Simulation summary

Compound & System & Method & Remark & Length of the new Mo-Si bond in the product [Å] & Length of the new Cl-Si bond in the product [Å] \\
\hline
Si(110) covered by a monolayer of hydrogen (one atom bound to each uppermost Si) & reaction MoCl5 → MoCl4* + Cl* (opening one of the surface's Si-Si bonds), 1.25 nm² cell & r2SCAN+rVV10 & other bonds change too & 2.48 & 2.16 \\